First-principles data

[PBEsol ΔSCF on r2SCAN+rVV10 geometries] amorphous SiO2 with 4.1 OH per nm², C atom (in a molecule with no bond to the surface; bonded to 2 C and S) of intact adsorbed PhSH, coverage 0.69 per nm² (remark: not checked against measurements; one small patch, and a learned potential made the glass; the surface is metastable, as it has a lower form): core-level C 1s binding-energy shift (relative to C bonded to 2 C and S in gaseous PhSH) = -0.61 eV